Within PBEsol on HSE06 geometries, Zr at the Mg position (Zr_Mg) in magnesium monoxide (space group Fm-3m, cubic) (charge 0, spin 1, about D4h symmetry, nucleus: Mg with 6 O at 2.10 to 2.13 Å, 3.0 Å from the atom with the most spin, mean of 8 alike) (remark: a mean over unlike nuclei or directions) is found to have a ²⁵Mg quadrupolar coupling constant C_Q of 1.23 MHz and a spin-up minus spin-down electron count in the atom's Voronoi cell of 0.020 electrons.